Computed values

[r²SCAN] trigonal Cs1 In1 O8 S2 (P3̄, no. 147): unsigned quadrupole coupling constant (QCC) of In = 26.3 MHz, max. NQR freq. (In) = 4.38 MHz, electric field gradient V_zz at S = -2.97 ×10²¹ V/m², asymmetry parameter of the electric field gradient at S = 0.00, unsigned quadrupole coupling constant (QCC) of S = 4.99 MHz, max. NQR freq. (S) = 2.49 MHz
[r²SCAN] La2CF2 (P-3m1): electric field gradient V_zz at La = 2.07 ×10²¹ V/m², asymmetry parameter of the electric field gradient at La = 0.00, unsigned quadrupole coupling constant (QCC) of La = 10.3 MHz, max. NQR freq. (La) = 2.21 MHz, electric field gradient V_zz at C = -0.036 ×10²¹ V/m², asymmetry parameter of the electric field gradient at C = 0.00
[r²SCAN] V6GaAl (Amm2): elastic stiffness constant C11 = 306 GPa, elastic stiffness constant C12 = 129 GPa, elastic stiffness constant C13 = 59.2 GPa, elastic stiffness constant C22 = 228 GPa, elastic stiffness constant C23 = 97.8 GPa, elastic stiffness constant C33 = 287 GPa
[r²SCAN] orthorhombic Au1 La6 Pd2 (Immm, no. 71): enthalpy of formation = -0.56 eV/atom
[r2SCAN+rVV10] monoclinic Sb1 Se2 (Cm, no. 8): m_e* (DOS) = 0.21 m₀, electron effective density of states (Nc) at 300 K = 2.3e+18 per cm³, ΔE to next CB = 0.66 eV, hole effective mass m_h* = 0.45 m₀, DOS effective mass m*_DOS (holes) = 0.54 m₀, effective density of states in the valence band at 300 K = 9.9e+18 per cm³
[r2SCAN+rVV10] CoTe2I (P-1): mean Co Bader volume = 12.1 Å3, mean Te Bader volume = 28.4 Å3, mean I Bader volume = 35.8 Å3
[r²SCAN] tetragonal Cu2 P1 S4 (I4̄2m, no. 121): interband part of Im ε(ω) at a photon energy of 0.5 eV = 8.8, interband part of Im ε(ω) at a photon energy of 0.75 eV = 5.8, interband part of Im ε(ω) at a photon energy of 1 eV = 6.1, interband part of Im ε(ω) at a photon energy of 1.25 eV = 1.5, interband part of Im ε(ω) at a photon energy of 1.5 eV = 2.3, interband part of Im ε(ω) at a photon energy of 2 eV = 2.0
[r2SCAN+rVV10] LiCl2 (P-1): hole mass 21° off [110] = 1.0 m₀, hole effective mass m_h* at 10° from [001] = 2.0 m₀, hole mass 5° off [11̄0] = 26 m₀